DFT results

At the HSE06+D3(BJ) level, Al₃BN₂Sb₂ (Pm, #6) (on the lattice of Ga3BN2Sb2) shows a DOS within ~0.2 eV of EF of 0.196 states/eV per atom.
According to LDA, CoCuNbRh (F-43m, #216) has a DOS within ~0.2 eV of EF of 0.325 states/eV per atom and a mean Fermi velocity ⟨vF⟩ of 4.067 10⁵ m/s.
According to GGA-PBEsol, Cu₄NiPt₂Rh (I4/mmm, #139) (-1% biaxial strain in the (001) plane) has a DOS within ~0.2 eV of EF of 1.373 states/eV per atom, a strain energy Es of 1.482 meV per atom and a mean biaxial stress (tension positive) of -1.825 GPa.
According to v2-sregTM, Y3RuZn3Ge2 (P-62m) has a DOS within ~0.2 eV of EF of 0.489 states/eV per atom.
At the LDA level, Pt₂SSe₅Sn (P3m1, #156) shows a DOS within ~0.2 eV of EF of 0.166 states/eV per atom.
According to mTASK, TiFe5 (F-43m) (remark: doubtful) has a DOS within ~0.2 eV of EF of 0.318 states/eV per atom, a spin polarization near EF of -33.45 % and a largest on-site spin moment of 3.250 Bohr magnetons.
According to HSE, Ga₂GeNa₂Sn (P-6m2, #187) (remark: doubtful) has a DOS within ~0.2 eV of EF of 0.354 states/eV per atom.
At the OFR2 level, AuCu₃Pd (C2/c, #15) shows a DOS within ~0.2 eV of EF of 0.308 states/eV per atom.